Calculated properties

| formula | system | functional | remark | result |
|---|---|---|---|---|
| Al at the Ir/β-Si₃N₄ coincidence phase boundary, (111) plane of Ir against (0001) plane of β-Si₃N₄ | 1 solute per 1.60 nm², 25:3 surface unit cell match, twist angle 30°, Si₃N₄ strain 3.2% and 3.2% | RPBE | not checked against measurements; an idealized interface, with no sites tried inside the Si3N4 | energy change on moving the solute from a substitutional site in bulk Ir to the most stable segregation site -0.65 eV |
| Ti at the Σ11 (113)[11̄0] symmetric tilt grain boundary of fcc Ir | Ir substitutional site, 1.3 Å off the boundary plane, 1 solute/0.86 nm² | r2SCAN | this method missed its lab check | E_seg vs. substitutional solute in bulk Ir (E_seg < 0: segregation favored) 0.01 eV |
| thorium segregated at the Ir(111)∥N-terminated wz-AlN(0001̄) coincidence interface | solute on the most open Ir site, one per 0.77 nm², 4:3 cell match, 30° rotation, AlN strain 1% and 1% | r2SCAN | not checked against measurements; an idealized interface, with no sites tried inside the AlN; the solute relaxes over 1 Å off that site | E_seg vs. substitutional solute in bulk Ir (E_seg < 0: segregation favored) -4.16 eV |
| O segregant at the Ti-terminated Ir(111)/TiN(111) coincidence interface | lowest-energy interstitial site, 1 solute per 1.02 nm², 16:13 surface-cell coincidence, twist 13.9°, TiN strain 0.8% and 0.8% | r2SCAN | not checked against measurements; an idealized interface, with no sites tried inside the TiN | E_seg vs. substitutional solute in bulk Ir (E_seg < 0: segregation favored) -3.21 eV |
| Cl at the Ir/α-Al₂O₃ coincidence phase boundary, (111) plane of Ir against the Al-terminated (0001) plane of α-Al₂O₃ | 1 solute per 0.77 nm², 3:1 surface unit cell match, twist angle 30°, Al₂O₃ strain -1.1% and -1.1% | PBEsol | not checked against measurements; an idealized interface, with no sites tried inside the Al2O3; the cell's two interfaces act on each other across the thin layer | energy change on moving the solute from a substitutional site in bulk Ir to the most stable segregation site -2.05 eV |
| Th at the coincidence interface of Ir(111) with Si-terminated 3C-SiC(111) | one solute atom per 0.77 nm², matched at 4:3 surface cells, rotated by 30°, SiC strained by 1.9% and 1.9% | RPBE | not checked against measurements; an idealized interface, with no sites tried inside the SiC | energy change on moving the solute from a substitutional site in bulk Ir to the most stable segregation site -1.65 eV |
| Th at the Ir(111)/α-quartz SiO₂(0001) coincidence interface with O-terminated SiO₂ | 1 solute per 0.83 nm², 13:4 surface unit cell match, twist angle 13.9°, SiO₂ strain -0.4% and -0.4% | PBEsol | not checked against measurements; an idealized interface, with no sites tried inside the SiO2; the partner has distorted | energy change on moving the solute from a substitutional site in bulk Ir to the most stable segregation site -7.49 eV |
| Th at the coincidence interface of Ir(111) with N-terminated WC-type TaN(0001) | one solute atom per 1.02 nm², matched at 16:13 surface cells, rotated by 13.9°, TaN strained by 2.7% and 2.7% | r2SCAN | not checked against measurements; an idealized interface, with no sites tried inside the TaN | energy change on moving the solute from a substitutional site in bulk Ir to the most stable segregation site -5.22 eV |